[BLYP] double perovskite LiLa2RuO6, neutral La-on-Ru antisite defect, 40-atom supercell, elemental reference states (remark: not the ground state; doubtful: it includes the strain energy of another functional's geometry): formation energy E_f = 0.47 eV